Formula; Case; Functional; Emission FWHM at 300 K for electron capture in charge state +1 [eV]
luzonite-type Ga3AlAs4; Nb_Ga, atomically ordered alloy; HSE06 hybrid DFT; 0.20